Computed values

When the reaction SiMe3(NHSiMe3) → SiMe3* + NHSiMe3* (with one of the surface's OH pulled off it and onto the Si, so that the unit has no bond to the surface; SiMe3(NHSiMe3) = hexamethyldisilazane) on amorphous HfO2 with 6.7 OH per nm² (1.19 nm² cell) is calculated with ωB97M-V//r2SCAN+rVV10 (remark: not checked against measurements; a product has no bond to the surface, and might desorb; one patch of a glass that a learned potential made), the reaction energy (from the separated reactants to the adsorbed products) is -0.88 eV.

When the reaction AlH3(NMe3) → AlH3* + NMe3 (AlH3(NMe3) = trihydrido(trimethylamine)aluminium) at a full inhibitor layer of (dimethylamino)trimethylsilane (bound by SiMe3(NMe2) + H* → SiC3H9* + C2H7N; 2.8 per nm²), less one molecule per cell, on a-SiO2 with an OH site density of 4.1 sites/nm² (1.45 nm² supercell) is calculated with optB88-vdW//r2SCAN+rVV10 (remark: not checked against measurements; from a constrained structure, not a true saddle; one patch of a glass that a learned potential made; the products lie above the transition state; the slab has a lower form), the transition-state energy (relative to the separated reactants) is -0.27 eV and the shift of the transition-state energy by the inhibitor (inhibited less uninhibited surface, each at its best site) is 0.24 eV.

When the reaction HfCpCl3 → Hf(C5H5)Cl2* + Cl* (HfCpCl3 = trichloro(cyclopentadienyl)hafnium) at a full inhibitor layer of butanethiol (bound by BuSH → C4H9S* + ½ H2; 6.1 per nm²), less one molecule per cell, on bare tungsten(110) (1.48 nm² surface unit cell, gas-phase pressure of 10 Pa) is calculated with transition-state theory on optB88-vdW//r2SCAN+rVV10 (remark: not checked against measurements; from a constrained structure, not a true saddle; the inhibitors move aside, over an unknown barrier; the reference layer relaxed to a lower form; the top may be a constrained point on the way into the layer; with estimated vibrations), the log10 of the rate constant of the reaction from the adsorbed state in s⁻¹ (250 °C) is -6.8.

When the reaction Ru(PhEt)(Et-chd·H)* + H2 → RuH(PhEt)(Et-chd·H)* + H* (with that H on an atom that held the fragment) on a-TiO2 with 4.1 OH groups per nm² after chemisorption of Ru(PhEt)(Et-chd) at a surface O-H site to form O-Ru(PhEt)(Et-chd·H)* (1.46 nm² surface unit cell, gas-phase pressure of 10 Pa) is calculated with transition-state theory on optB88-vdW//r2SCAN+rVV10 (remark: not checked against measurements; a lower path may exist; one patch of a glass that a learned potential made; the precursor's own reaction is doubtful; with estimated vibrations), the Arrhenius activation energy of the reaction from the adsorbed state (250 °C) is 1.25 eV and the log10 of the forward rate per site in s⁻¹, ignoring the reverse reaction (250 °C) is -7.5.

When tris(acetylacetonato)rhodium adsorbed on bare copper(111) (1.48 nm² supercell) is calculated with RPBE//r2SCAN+rVV10 (remark: not checked against measurements; a lower, reacted state exists), the molecular adsorption energy (negative if bound) is 1.70 eV.

We ran r2SCAN+rVV10 on MoCl5 adsorbed on Ru(0001), with a quarter layer of O in hcp hollows (2×2) (1.01 nm² cell) (remark: not checked against measurements) and found that its molecular adsorption energy (negative if bound) is -4.25 eV.

We ran transition-state theory on rev-vdW-DF2//r2SCAN+rVV10 on the reaction O-H* + Ru(EtCp)2 → O-Ru(EtCp)* + EtCpH (Ru(EtCp)2 = bis(ethylcyclopentadienyl)ruthenium) on hydroxylated rutile SnO2(110), with 4.7 terminal OH and 4.7 bridging OH per nm² (1.29 nm² cell, gas at 10 Pa) (remark: this method missed its lab check on sticking probabilities; sensitive to the slab's thickness) and found that its log10 of the reaction probability per collision (250 °C) is -15.6.

When H2 adsorbed on amorphous WO3 with 4.1 OH per nm² (a model of tungsten's native oxide), carrying the product of O-H* + Ru(EtCp)(NC4H4) → O-Ru(EtCp)* + pyrrole (1.46 nm² cell) is calculated with transition-state theory on r2SCAN+rVV10 (remark: not checked against measurements; includes a rearrangement of the surface; one patch of a glass that a learned potential made; the reference surface relaxed to a lower form), the Arrhenius activation energy of molecular desorption (250 °C) is 0.36 eV, the log10 of the prefactor of molecular desorption in s⁻¹ (250 °C) is 15.3, the log10 of the rate constant of molecular desorption in s⁻¹ (150 °C) is 10.9, the log10 of the rate constant of molecular desorption in s⁻¹ (250 °C) is 11.8, the log10 of the rate constant of molecular desorption in s⁻¹ (350 °C) is 12.3 and the log10 of the rate constant of molecular desorption in s⁻¹ (450 °C) is 12.7.

When the reaction MoCl5 → MoCl4* + Cl* at a full inhibitor layer of butanal (bound by butanal → C4H7O* + ½ H2; 5.4 per nm²) on bare platinum(111) (1.67 nm² supercell) is calculated with r2SCAN+rVV10 (remark: the inhibitors move aside, over an unknown barrier; the reference layer relaxed to a lower form), the reacting Mo-Cl distance at the transition state is 2.94 Å and the reacting Cl-Pt distance at the transition state is 2.62 Å.

When tricarbonyl(trimethylenemethane)ruthenium adsorbed on a full inhibitor layer of butanethiol (bound by BuSH + OH* → C4H9S* + H2O; 4.1 per nm²) on amorphous MoO3 with 4.1 OH/nm² (model of the native oxide on Mo) (1.46 nm² surface unit cell, gas-phase pressure of 10 Pa) is calculated with transition-state theory on rev-vdW-DF2//r2SCAN+rVV10 (remark: not checked against measurements; one patch of a glass that a learned potential made; with estimated vibrations), the log10 of the equilibrium fractional coverage by the intact molecule, ignoring reactions (250 °C) is -8.2.

We ran transition-state theory on r2SCAN+rVV10 on the reaction [C7H8N]* + MoCl5 → Cl* + [C7H8N]MoCl4 at a full inhibitor layer of p-toluidine (bound by toluidine → C7H8N* + ½ H2; 5.6 per nm²) on bare TiN(100) (1.78 nm² cell, gas at 10 Pa) (remark: not checked against measurements; from a constrained structure, not a true saddle; the adsorbed precursor is ionized, so this holds only at about one per cell; with estimated vibrations) and found that its log10 of the prefactor of the reaction from the adsorbed state in s⁻¹ (400 °C) is 10.8 and its log10 of the rate constant of the reaction from the adsorbed state in s⁻¹ (400 °C) is -49.3.

We ran transition-state theory on rev-vdW-DF2//r2SCAN+rVV10 on the reaction MoO2Cl* + H2 → MoHOCl(OH)* on wurtzite CoO(0001) with 5.7 bridging OH per nm² (a model of cobalt's native oxide), carrying the product of MoO2Cl2 → MoO2Cl* + Cl* (1.40 nm² surface unit cell, gas-phase pressure of 10 Pa) (remark: not checked against measurements; other bonds change too; this method nearly closes the oxide's gap; with estimated vibrations) and found that its log10 of the rate constant of the reaction from the adsorbed state in s⁻¹ (250 °C) is -3.2.

We ran transition-state theory on rev-vdW-DF2//r2SCAN+rVV10 on the reaction O-H* + Hf(NEtMe)4 → O-Hf(NEtMe)3* + HNEtMe (Hf(NEtMe)4 = tetrakis(ethylmethylamido)hafnium) on hydroxylated wurtzite ZnO(0001), with 5.6 bridging OH per nm² (1.08 nm² cell, gas at 10 Pa) (remark: this method missed its lab check on sticking probabilities; crowded by its periodic images; includes a rearrangement of the surface; other bonds change too; the polar slab has an unscreened field; with estimated vibrations) and found that its Arrhenius activation energy of the reaction from the adsorbed state (250 °C) is 0.43 eV and its log10 of the rate constant of the reaction from the adsorbed state in s⁻¹ (250 °C) is 10.2.

When the reaction Ta(NtBu)(NMe2)3 → Ta(NtBu)(NMe2)2* + NMe2* (Ta(NtBu)(NMe2)3 = (tert-butylimido)tris(dimethylamido)tantalum) at a full inhibitor layer of aniline (bound by aniline → C6H6N* + ½ H2; 2.6 per nm²), less one molecule per cell, on bare molybdenum(110) (1.54 nm² supercell) is calculated with r2SCAN+rVV10 (remark: not checked against measurements; from a constrained structure, not a true saddle; its electronic state is in doubt), the activation barrier (from the adsorbed state) is 0.44 eV.

When the reaction O-H* + Ru(EtCp)2 → O-Ru(EtCp)* + EtCpH (Ru(EtCp)2 = bis(ethylcyclopentadienyl)ruthenium) at a full inhibitor layer of pyridine (bound by pyridine → pyridine*; 1.9 per nm²) on disordered RuO2 layer on Ru(0001), with 3.8 OH per nm² (a model of ruthenium's native oxide) (1.57 nm² cell, gas at 10 Pa) is calculated with transition-state theory on r2SCAN+rVV10 (remark: not checked against measurements; an unconfirmed saddle; one patch of a glass that a learned potential made; the reference layer relaxed to a lower form; with estimated vibrations), the log10 of the prefactor of the reaction from the adsorbed state in s⁻¹ (250 °C) is 12.6 and the log10 of the rate constant of the reaction from the adsorbed state in s⁻¹ (250 °C) is -3.7.

When the reaction Mo(CO)2(NO)* + H2 → Mo(CO)(NO)(H2)* + CO on β-Si3N4(0001) with 6.0 OH and 6.0 NH per nm², carrying the product of O-H* + Mo(MeCp)(CO)2(NO) → O-Mo(CO)2(NO)* + MeCpH (1.50 nm² surface unit cell, gas-phase pressure of 10 Pa) is calculated with transition-state theory on ωB97M-V//r2SCAN+rVV10 (remark: not checked against measurements; the precursor's own reaction is doubtful; the slab has a lower form), the log10 of the rate constant of desorption of the gaseous product in s⁻¹ (250 °C) is 13.0.

When the reaction [C4H9S]* + HfCl4 → Cl* + [C4H9S]HfCl3 at a full inhibitor layer of butanethiol (bound by BuSH + OH* → C4H9S* + H2O; 5.8 per nm²) on hexagonal-phase La2O3(0001) hydroxylated to 10.0 OH groups/nm² (1.20 nm² supercell) is calculated with ωB97M-V//r2SCAN+rVV10 (remark: not checked against measurements; a higher saddle may lie on the way; from a constrained structure, not a true saddle; other bonds change too; the slab has a lower form; the surface has many forms, and lower ones may exist), the transition-state energy (relative to the separated reactants) is 1.63 eV and the activation barrier (from the adsorbed state) is 2.02 eV.

When the reaction Hf(NMe2)4 → Hf(NMe2)3* + NMe2* (Hf(NMe2)4 = tetrakis(dimethylamido)hafnium) at a full inhibitor layer of ethanol (bound by EtOH → C2H5O* + H*; 5.1 per nm²), less one molecule per cell, on bare C54-TiSi2(001) slab (1.57 nm² surface unit cell, gas-phase pressure of 10 Pa) is calculated with transition-state theory on r2SCAN+rVV10 (remark: not checked against measurements; a lower path may exist; from a constrained structure, not a true saddle; the product can fall back, so it assumes a further step that takes 1 s; the slab has a lower form; with estimated vibrations), the log10 of the net rate per site in s⁻¹, ignoring competing reactions (150 °C) is -23.8, the log10 of the net rate per site in s⁻¹, ignoring competing reactions (250 °C) is -22.9 and the log10 of the net rate per site in s⁻¹, ignoring competing reactions (350 °C) is -22.2.

When the reaction MoO2Cl2 → MoO2Cl* + Cl* at a full inhibitor layer of (dimethylamino)trimethylsilane (bound by SiMe3(NMe2) → SiC5H14N* + ½ H2; 2.0 per nm²), less one molecule per cell, on bare rhodium(111) (0.99 nm² surface unit cell, gas-phase pressure of 10 Pa) is calculated with transition-state theory on optB88-vdW//r2SCAN+rVV10 (remark: not checked against measurements; an upper limit; its electronic state is in doubt; r2SCAN+rVV10's magnetism here may be an artefact; with estimated vibrations), the log10 of the net rate per site in s⁻¹, ignoring competing reactions (250 °C) is 4.2, the log10 of the net rate per site in s⁻¹, ignoring competing reactions (400 °C) is 4.1 and the log10 of the net rate per site in s⁻¹, ignoring competing reactions (550 °C) is 2.3.

We ran optB88-vdW//r2SCAN+rVV10 on the reaction Ru(tmm)(CO)3 → Ru(tmm)(CO)2* + CO* (Ru(tmm)(CO)3 = tricarbonyl(trimethylenemethane)ruthenium) at a full inhibitor layer of butanethiol (bound by BuSH → C4H9S* + H*; 2.5 per nm²) on bare TiC(100) (1.21 nm² cell) (remark: not checked against measurements) and found that its reaction energy (from the separated reactants to the adsorbed products) is -0.66 eV.

We ran transition-state theory on optB88-vdW//r2SCAN+rVV10 on the reaction Ge-H* + Hf(NMe2)4 → Ge-NMe2* + HfH(NMe2)3 (Hf(NMe2)4 = tetrakis(dimethylamido)hafnium) on Ge(100)-(2×1):H with one H per dimer atom (1.28 nm² surface unit cell, gas-phase pressure of 10 Pa) (remark: r2SCAN+rVV10 missed its lab check on sticking probabilities; a lower path may exist; with estimated vibrations) and found that its log10 of the rate constant of the reaction from the adsorbed state in s⁻¹ (250 °C) is 3.0.